Computed values

DFT (r2SCAN) gives hexagonal Hf<sub>3</sub>Zr<sub>3</sub>GeSi<sub>2</sub> (P-62m) a lattice constant a of 7.382 Å, a lattice parameter c of 3.732 Å, a density of 8.844 g cm⁻³, a ⟨d<sub>NN</sub>⟩ of 2.779 Å, a smallest first-neighbour distance of silicon of 2.766 Å and a first-shell Si bond distance (max.) of 2.916 Å.
DFT (r2SCAN) gives monoclinic Mg<sub>3</sub>CdHf<sub>4</sub>Pt<sub>6</sub> (Pm) a lattice constant a of 7.796 Å, a b-axis length of 4.534 Å, a lattice parameter c of 7.862 Å, a density of 13.14 g cm⁻³, a ⟨d<sub>NN</sub>⟩ of 2.716 Å and a ∠(a, c) of the conventional cell of 109.7 °.